formula	space group	system	functional	mean density of states in a window of roughly ±0.2 eV centred on E_F [states/eV per atom]
Ta₅RhPt₄(101) surface	P4/mmm, #123	film 11.1 angstroms in thickness	DFT-r2SCAN	0.819